Computed values

Formula; Space group; Case; Method; Remark; ΔHf [eV atom⁻¹]
rhombohedral Ge3C; R3m; -; r²SCAN; doubtful: it includes the strain energy of another functional's geometry; 0.6
Pb2HfZrO6; P4/mmm; -; GGA-PBEsol; -; -2.6
hexagonal PdNiSi; P-62m; -; PET-OMat-S (machine-learned potential); -; -0.6
rhombohedral InGaS2; R3m; -; PBE+D3(BJ); -; -0.6
rhombohedral Sn3PtSe8; R-3m; -; PET-OMat-S (machine-learned potential); -; -0.4
monoclinic Ga6PAs2Sb3; Pm; -; LDA; -; -0.2
Zn4Pb3GeO8; -; atomically thin sheet; AM05; -; -1.0
orthorhombic Y2Sc3Al3N8; Pmm2; -; GGA-PBE; -; -1.4